Task: estimate the TASK result for a nanosheet of ClSbSe (P3m1) (3-layer-thick film).
Answer: calculated VBM–CBM gap 0.26 eV

Task: estimate the r2SCAN result for Be(Si) (site 2 of 2) in coesite (O₂Si) (site fraction 1/8).
Answer: net spin magnetisation per cell 2 μ_B and maximum spin magnetic moment on a single atom 0.421 μ_B

Q: What does LDA give for neutral V(La) in Al₃CoLa₃Sn₂ (P31m) (periodic cell with 27 atoms)?
A: The density of electronic states g(E) within roughly 0.4 eV on either side of the Fermi level is 0.573 states/eV per atom.

Q: What does PBEsol give for the (11-20) surface of Ag2CuAl2 (R3m) (8.6 Å film)?
A: The surface energy σ is 1.20 J/m^2.

Task: estimate the LDA result for Se(Ge) in ilmenite-type GeO₃Zn (site fraction 1/8) (remark: doubtful: it includes the strain energy of another functional's geometry).
Answer: ΔE_sub 4.55 eV

Task: estimate the HSE06 result for the (112̄0) surface of Ni₃Sn₂Zr₂ (R3m) (4.3 Å slab) (remark: doubtful: it includes the strain energy of another functional's geometry).
Answer: surface energy σ 1.76 J/m^2

Q: What does r2SCAN give for a neutral Al vacancy (next to 3 N and 1 P) in In2Al2N3P (Pm) (32-atom cell)?
A: The average nearest-neighbor outward relaxation at the defect site is 0.216 Å and the maximum host-atom displacement Δr_max is 0.742 Å.

Q: What does PBEsol give for the (010) surface of Li2NiO3 (C2/m) (4.2 Å film)?
A: The surface energy σ is 2.34 J/m^2.

Task: estimate the HSE06 result for 1T-CrSe₂.
Answer: magnetic moment per atom 0.82 μ_B/atom

Task: estimate the PBEsol result for Al₂Bi₃Cs₃GaH₃ (R3).
Answer: E_f -0.28 eV atom⁻¹

Task: estimate the LDA result for the (110) surface of Cd₂OSe (I4̄2d) (5.9 Å slab).
Answer: E_vac − E_VBM 5.67 eV

Q: What does MVS give for the (101) surface of GaRhSr (P4/nmm) (7.5 Å slab)?
A: The calculated VBM–CBM gap is 0.00 eV.

Q: What does r2SCAN+rVV10+SOC give for ordered Hf₀.₅Zr₁.₅Au (P4mm)?
A: The density of electronic states g(E) within roughly 0.2 eV on either side of the Fermi level is 0.403 states/eV per atom.

Task: estimate the vdW-DF-cx result for neutral V(As) (8-fold site) in As₃CsMg₄ (P4/mmm) (periodic cell with 32 atoms) (remark: doubtful).
Answer: net spin magnetisation per cell 0.000 μ_B and maximum spin magnetic moment on a single atom 0.000 μ_B

Task: estimate the HSE06 result for a neutral Cs interstitial in Cs3GeF7 (P4/mbm) (44-atom cell).
Answer: calculated largest spacing between adjacent energy levels near the Fermi level 3.243 eV, calculated gap between the highest occupied and lowest unoccupied levels 2.341 eV, net spin magnetisation per cell 1 μ_B and maximum spin magnetic moment on a single atom 0.215 μ_B

Q: What does HSEsol give for the (100) surface of HfS₄W (P2₁) (11.3 Å slab) (remark: doubtful: the gap is so narrow that the bands may be crossed or inverted)?
A: The calculated minimum direct energy gap is 0.180 eV.